1. O vacancy with added 2 H near the interface of SiO2 on Si0.75Ge0.25(001) strained to Si, 0.3 Å into the Si0.75Ge0.25 from interface 1: HSE06 hybrid DFT (remark: one site in one model; shallow levels aren't counted) equilibrium defect charge state across the full band gap of Si0.75Ge0.25 0.00 e